DFT results

Formula, Case, Method, Remark, "log10(r_net / s⁻¹) per site at 150 °C, competing reactions neglected", "log10(r_net / s⁻¹) per site at 250 °C, competing reactions neglected", "log10(r_net / s⁻¹) per site at 350 °C, competing reactions neglected", "log10(r_net / s⁻¹) per site at 450 °C, competing reactions neglected"
"β-Si3N4(0001) with 6.0 OH and 6.0 NH per nm², carrying the product of O-H* + MoCl5 → O-MoCl4* + HCl", "reaction MoCl4* + H2 → MoHCl3* + HCl, 1.50 nm² supercell, gas pressure 10 Pa", transition-state theory on r²SCAN+rVV10, not checked against measurements; the precursor's own reaction is doubtful; the slab has a lower form, -9.6, -7.4, -5.9, -4.8
"methylated amorphous SiO2 (a model of SiOCH), with 2.8 Si-CH3 and 1.4 OH per nm²", "reaction OH* + Si(OH)(OtBu)3 → C12H27O4Si* + H2O (Si(OH)(OtBu)3 = tris(tert-butoxy)(hydroxy)silane), 1.45 nm² cell, gas at 10 Pa", transition-state theory on optB88-vdW//r²SCAN+rVV10, r2SCAN+rVV10 missed its lab check on sticking probabilities; one patch of a glass that a learned potential made; the slab may have a lower form; with estimated vibrations, -5.9, -5.5, -5.3, -5.1